DFT results

Task: estimate the r2SCAN result for AsCoLi [P4/nmm, tetragonal].
Answer: λ_dip (reflectance) 470 nm and R at the reflectance dip 38 %